Simulation summary

Within r2SCAN+rVV10, the reaction SiMe2(nOct)(NMe2) → C12H28NSi* + H* (by C-H scission, with the H going to the surface's N; SiMe2(nOct)(NMe2) = (dimethylamino)dimethyl(octyl)silane) on pristine TiN(100) (A = 1.78 nm² per cell) (remark: this method missed its lab check on barriers; crowded by its periodic images) is found to have an activation barrier (from the adsorbed state) of 1.19 eV and a transition-state energy (relative to the separated reactants) of -0.71 eV.